Simulation summary

According to PBE+D3(BJ), MoReS₂Se₂ [Pm] (+2.4% biaxial strain parallel to (001)) has a maximum distance from Se to its first-shell neighbors of 2.579 Å and an εzz (z normal to the (001) plane) of -1.316 %.
According to PBE+U, CsRbVF5 [Cmcm] has a largest single-site spin moment (m_max) of 1.890 μB.
According to DFT (PBEsol), PbSc₂ZrO₆ [R32] (pressure: 12 GPa) has an electron band mass of 0.67 m₀.
According to GFN1-xTB (tight binding), B₂NP [P6̄m2] (pressure: 4.5 GPa) (remark: doubtful: it relaxed to a cell whose proportions differ from the given one's by over 8%) has a V/N of 11.6 Å³ per atom.
At the PET-MAD-S 1.6 (machine-learned potential) level, Li2AgAl [Fm-3m] shows a lowest zone-centre optic mode frequency (negative when imaginary) of 127.2 cm^-1.
At the DFT (PBE) level, a 2D form of niobium diselenide shows an average nearest-neighbor distance of 2.615 Å, a height difference Δz between the highest and lowest atoms of 3.356 Å, a lattice constant a of 3.475 Å and a mean distance d_avg of the 3 nearest atoms from the Se site of 2.615 Å.
At the DFT (PBE) level, rutile titanium dioxide (+1.5% biaxial strain parallel to (100)) shows a strain energy of 4.803 meV per atom and an avg. in-plane stress (+ = tension) of 4.820 GPa.
According to r2SCAN meta-GGA, In₂Ga₃AlAs₆ [P3m1] has a V/N of 24.6 Å³ per atom.
According to vdW-DF-cx, ordered In₀.₆Sc₀.₄N [R3̄m] has an electron band mass of 0.17 m₀.
According to DFT-LDA, bct Si [I4/mmm] has a stiffness matrix element C44 of 50.41 GPa, a Poisson's ratio from the Hill-averaged bulk and shear moduli of 0.280, an estimated Vickers hardness (empirical correlation) of 6.885 GPa, a vL (polycrystal) of 8.170 km/s, a shear sound speed (polycrystalline) of 4.516 km/s and a ΘD (elastic) of 544.2 K. Measurements on Si (Fd-3m) find a longitudinal speed of sound of 9.04 km/s and a transverse speed of sound of 5420 m/s (average value). Measurements on Si (cubic, Fd-3m) find a Poisson's ratio of 0.28 and a Knoop hardness of 1150 kgf/mm² (298 K). Measurements on Si (phase not stated) find a Debye temperature of 645 K (listed as high-temperature value).
According to r2SCAN meta-GGA, LuAlGeO₅ [Amm2] (pressure: 6 GPa) has a lattice constant a of 9.679 Å, a unit-cell parameter b of 3.816 Å, a c of 9.975 Å, a mass per unit volume of 6.393 g/cm3, an average nearest-neighbor distance of 1.890 Å and a mean distance d_avg of the 6 nearest atoms from the Ge site of 1.909 Å.
According to MEAM (force field), MnFe₂Ni₂ [P4/mmm] (-2.25% strain along the [001] axis, no transverse cell relaxation) has a strain energy of 4.894 meV per atom and a tension-positive uniaxial stress of -6.076 GPa.
According to SevenNet-0 (machine-learned potential), Hf₂SnSe₆ [Immm] (remark: doubtful: it relaxed to a cell whose proportions differ from the given one's by over 8%; without LO-TO splitting) has a highest Γ-point phonon frequency of 184 cm^-1.
According to DFT (PBE), Li₄SrSe₂I₂ [P4/mmm] (under uniaxial strain of +1% in the [110] direction) has an electron band mass of 0.56 m₀.
At the PET-OMat-S (machine-learned potential) level, CoCu3 [I4/mmm] (remark: without LO-TO splitting) shows a highest Γ-point phonon frequency of 260 cm^-1.
At the MACE-MPA-0 (machine-learned potential) level, Zn2SSe [P3m1] (+0.75% biaxial strain in the (0001) plane) shows a V/N of 22.2 Å³ per atom.